Simulation summary

non-defect Ga-O bond near the interface of a-InGa₃Zn₂O₈ covered by a-Al₂O₃, 0.9 Å into the amorphous InGa3Zn2O8 from interface 2, total charge 0, reaction: Ga-O + H2 → Ga-H + H-O by RPBE (remark: one path at one site in one model; not checked against measurements) → E_IS relative to neutral site + H₂(g) 1.06 eV, E_TS relative to neutral site + H₂(g) 1.95 eV, E_FS − E(site⁰) − E(H₂, gas) 1.67 eV
oxygen vacancy near the a-SiO₂/a-InGaZnO₄ interface, 0.3 Å into the amorphous SiO2 from interface 1, total charge 0, reaction: the O vacancy + H2 → 2 H on its cations by HISS (remark: one path at one site in one model; may include a change elsewhere in the stack; not checked against measurements) → E_IS relative to neutral site + H₂(g) 0.45 eV, E_TS relative to neutral site + H₂(g) 1.77 eV, E_FS − E(site⁰) − E(H₂, gas) -0.82 eV
vacant O site near the interface of SiO₂ on 4H-SiC (0001) and (000-1), 0.4 Å into the amorphous SiO2 from interface 2, the C face, (000-1), of 4H-SiC against SiO2, total charge 0, reaction: Si-C + H2 → Si-H + H-C by RPBE (remark: one path at one site in one model; not checked against measurements) → E_IS relative to neutral site + H₂(g) 1.09 eV, E_TS relative to neutral site + H₂(g) 1.76 eV, E_FS − E(site⁰) − E(H₂, gas) -0.92 eV
oxygen vacancy near the a-HfO₂/a-Al₂O₃ interface, 5.0 Å into the amorphous Al2O3 from interface 1, total charge 0, reaction: the O vacancy + H2 → 2 H on its cations by DFT (r2SCAN) (remark: one path at one site in one model; may include a change elsewhere in the stack; not checked against measurements) → E_IS relative to neutral site + H₂(g) 2.78 eV, E_TS relative to neutral site + H₂(g) 3.30 eV, E_FS − E(site⁰) − E(H₂, gas) -0.38 eV
V_O near the a-Al₂O₃/bixbyite-In₂O₃(001) interface, 0.1 Å into the bixbyite In2O3 from interface 2, total charge 0, reaction: the O vacancy + H2 → 2 H on its cations by r2SCAN+rVV10 (remark: one path at one site in one model; may include a change elsewhere in the stack; not checked against measurements) → E_IS relative to neutral site + H₂(g) 0.82 eV, E_FS − E(site⁰) − E(H₂, gas) 0.07 eV
an O vacancy near the interface of amorphous HfO2 on amorphous SiO2, 2.7 Å into the amorphous HfO2 from interface 1, total charge 0, reaction: the O vacancy + H2 → 2 H on its cations by RPBE (remark: one path at one site in one model; not checked against measurements) → E_IS relative to neutral site + H₂(g) 1.55 eV, E_TS relative to neutral site + H₂(g) 1.74 eV, E_FS − E(site⁰) − E(H₂, gas) -0.69 eV